DFT results

hexagonal Zr$_5$Sn$_3$O (P6$_3$/mcm, no. 193) by r²SCAN => V/N 19.8 Å³/atom
Y2Ni2Au (Cmmm) by r²SCAN => V/N 19.0 Å³/atom
La4IrO7 (C2/m) by r²SCAN => shear modulus 53 GPa, elastic modulus 139 GPa
Nb4NiGa (P4/mcc), (211) surface by RPBE => RPBE adsorption energy of H -0.84 eV
Ruddlesden–Popper Ba$_3$Zr$_2$O$_7$ by HSE06 => theoretical minimum direct band gap 4.85 eV, theoretical fundamental gap including spin–orbit effects 4.68 eV
Zr2CN (R-3m) by r²SCAN+rVV10 => K$_0$ 251 GPa
orthorhombic CuNiSbS$_3$ (100) surface (P2$_1$2$_1$2$_1$, no. 19), non-spin-polarized by r²SCAN => γ$_{surf}$ 0.44 J/m^2
orthorhombic KCu$_2$S$_3$ (Cmcm, no. 63) by r²SCAN => magnetization M 0.00 μB per atom
trigonal LiMg$_3$Rh$_2$ (P$\bar{3}$m1, no. 164) by r²SCAN => magnetization M 0.00 μB per atom
Li2W2O7 (P-1) by r²SCAN => electron polaron level below the CBM 1.83 eV, electron self-trapping energy 0.77 eV
Rb6OBr4 (R-3c) by r²SCAN => magnetization M 0.00 μB per atom
L12 Pt$_3$Ge (Pm$\bar{3}$m, no. 221) by r²SCAN => formation energy per atom -0.21 eV/atom
tetragonal ordered Mg$_{0.5}$Cd$_{0.5}$Te (P$\bar{4}$m2, no. 115) by HSE06 => theoretical energy gap 2.37 eV
cubic ordered Mg$_{0.75}$Hg$_{0.25}$Te (P$\bar{4}$3m, no. 215), As-for-Te substitution (AsTe) by r²SCAN+rVV10, against HSE06's band edges => acceptor level above the VBM 0.61 eV, deepest defect level measured from the nearest band edge 0.61 eV, peak emission energy E$_{em}$ of the defect 1.01 eV, classical capture barrier 0.69 eV
orthorhombic CuSbSe (Pnma, no. 62) by r²SCAN+rVV10 => theoretical density 6.00 g cm⁻³, formation energy ΔE$_{cp}$ relative to the most competing phases 19 meV per atom, E$_{coh}$ 3.36 eV/atom
tetragonal K$_3$BiCl$_6$ (P4$_2$/m, no. 84) by r²SCAN+rVV10 => V/N 28.9 Å³/atom